clean AlAs(001)-c(4×4)β, reaction Ga(C2H5)3(g) → Ga(C2H5)2* + C2H5* (dissociative adsorption) at the two atoms of one dimer (bare As and bare As), the dimer is the middle one of its block, 1.28 nm² cell by rev-vdW-DF2//r2SCAN+rVV10 (remark: r2SCAN+rVV10 missed its lab check on barriers; other bonds change too) => backward reaction barrier 0.56 eV
amorphous In-Ga-O with In:Ga = 1:2, In atom (with a share of the trapped electrons; neighbours O at 2.06, 2.12, 2.36 and 2.36 Å; nearest metal Ga at 2.60 Å; 3.05 Å from the defect) at interstitial H (charge -1; as a hydroxyl; nearest metals Ga at 2.5 Å, Ga at 2.6 Å, In at 2.8 Å, In at 3.0 Å and In at 3.1 Å) by r2SCAN (remark: not checked against measurements; a learned potential made the glass; metals trap two of the electrons, and in HSE06 such forms are almost never as stable as charge +1; includes a lasting rearrangement of the glass; without the cell's charged background, about 0.2 eV higher per unit of positive charge; with the core hole its sign may differ) => In 1s binding energy shift in the initial-state approximation, relative to the In mean in the pristine film 0.15 eV, initial-state ΔBE(In 1s) vs. the same atom without the defect 0.36 eV
gaseous GaI2, name: gallium diiodide by binary-encounter-Bethe (BEB) theory on G0W0 levels//ωB97X-D3(BJ) (remark: not checked against measurements) => Maxwellian-averaged ionization rate coefficient at an electron temperature of 2 eV 9.1e-16 m³/s, Maxwellian-averaged ionization rate coefficient at an electron temperature of 3 eV 6.2e-15 m³/s, Maxwellian-averaged ionization rate coefficient at an electron temperature of 5 eV 3.3e-14 m³/s, Maxwellian-averaged ionization rate coefficient at an electron temperature of 10 eV 1.4e-13 m³/s
clean Mo(110), band of the umbrella of CH3 bonded to Mo and Si (mixed with the antisymmetric deformation of CH3 bonded to Mo and Si; 3 modes per cell) at the reacting site after the step SiMe3(NMe2) → SiMe3* + NMe2*, cell area 1.1 nm² by rev-vdW-DF2 (remark: not checked against measurements; the product may have lower forms) => I_IR per cell (E ⊥ surface) 1.6 km/mol
clean Co(0001), surface Co atom (bonded to 9 Co, and to N of the adsorbate; 0.2 Å above the adsorbate-free surface's top heavy atom) beside intact adsorbed 1,2,4-triazole, adsorbate coverage of 1.19 per nm² by RPBE ΔSCF on r2SCAN+rVV10 geometries (remark: its lab check passed, but had no case like this; about the mean of a spin-split line) => Co 2p3/2 relative binding energy (substrate line set to zero) -0.08 eV
fluorinated bixbyite Y2O3(111) slab with a bridging F surface density of 3.1 nm⁻², etch step *YF + HF(g) → *YF-F + H (on 1 O), where F is shared with Y and Y (HF splitting its H-F bond), at a site with one Y that starts bonded to O at 2.21, O at 2.27, O at 2.30, O at 2.32, O at 2.34 and F at 2.40 Å, 1.94 nm² cell by r2SCAN+rVV10 => vacuum-referenced highest occupied eigenvalue of the slab prior to the step -6.08 eV, slab LUMO energy vs. vacuum before the reaction step -1.84 eV, outward dipole moment of the cell with the products adsorbed, relative to the unreacted surface -0.02 e Å
amorphous Ga2O3, Ga atom (bonded to 4 O; 3.27 Å from the defect) at an O vacancy holding one H (charge +1; as H on metal; the missing O was bonded to 3 Ga; nearest metals Ga at 2.0 Å, Ga at 2.0 Å, Ga at 2.2 Å, Ga at 3.1 Å and Ga at 3.3 Å) by r2SCAN (remark: not checked against measurements; a learned potential made the glass; without the cell's charged background, about 0.2 eV higher per unit of positive charge; with the core hole its sign may differ) => Ga 1s binding energy shift in the initial-state approximation, relative to the Ga mean in the pristine film 0.45 eV, initial-state ΔBE(Ga 1s) vs. the same atom without the defect 0.16 eV
diamond-cubic Ge (Fd-3m), interstitial Zn, at the measured lattice, charge +1, spin 1/2, about Td symmetry, nucleus: Ge with 4 Ge at 2.45 Å, 7.36 Å from the atom with the most spin, mean of 4 alike by r2SCAN on HSE06 geometries (remark: probably depends on the cell's size; the isotropic part lacks core polarization) => a_iso(⁷³Ge) -1.71 MHz, ⁷³Ge axial hyperfine parameter b (defined by A∥ = a + 2b) -0.04 MHz